PBEsol on HSE06 geometries predicts that Ga-site Nb (NbGa) in hexagonal GaN (charge +1, spin 1/2, about C1 symmetry, nucleus: Nb with 4 N at 1.98 to 2.05 Å, part of the defect and with the most spin) has a Voronoi spin population of the atom of 0.681 electrons.